First-principles data

HSE03 run on Mg2BaP2O8 (P-3, No. 147), (0001) in-plane biaxial strain of -3%, no out-of-plane cell relaxation finished: calculated smallest direct gap = 6.636 eV